Computed values

formula  case  method  remark  A_iso(⁶⁹Ga) [MHz]  Ga-69 dipolar hyperfine constant A_dip (A∥ = A_iso + 2A_dip) [MHz]
wurtzite gallium nitride  Mg–Cd complex (Mg_Ga–Cd_Ga), charge -1, spin 1/2, about Cs symmetry, nucleus: Ga with 4 N at 1.92 to 1.97 Å, 4.43 Å from the atom with the most spin, mean of 2 alike  r2SCAN on HSE06 geometries  the isotropic part lacks core polarization; in a test radical the isotropic part was over 25% off the all-electron value  -13.3  1.07